r2SCAN+rVV10 run on film of orthorhombic YAlO3 (100) on monoclinic ScTaO4 (110) finished: work of separation = 2.20 J/m², shortest distance across = 1.86 Å, interface dipole = -0.223 eV
r2SCAN+rVV10 run on film of cubic KBr (100) on tetragonal Li2CN2 (101) finished: work of separation = 0.371 J/m², shortest distance across = 2.60 Å, interface dipole = -0.144 eV
r2SCAN+rVV10 run on Fm-3m Pd(111) on Pnma Pt3Ge2(001) finished: work of separation = 2.94 J/m², shortest distance across = 2.32 Å, contact potential = 0.407 eV
r2SCAN+rVV10 run on film of cubic AgCl (100) on zinc-blende BeTe (110) finished: work of separation = 0.752 J/m², shortest distance across = 2.04 Å, interface dipole = -1.25 eV